Cu5Al3F24 (C2/m) was studied in r2SCAN+U, where its modulus of rigidity equals 48 GPa and its Young's modulus equals 118 GPa.

NaCr2Tc4O5F13 (C2) was studied in r2SCAN+U, where its modulus of rigidity equals 41 GPa and its Young's modulus equals 97 GPa.

CaIrO4 (P2/c) was studied in DFT-r2SCAN, where its modulus of rigidity equals 42 GPa and its Young's modulus equals 112 GPa.

Within r2SCAN+rVV10, KSb (P21/c) is found to have a modulus of rigidity of 8 GPa and a Young's modulus of 21 GPa.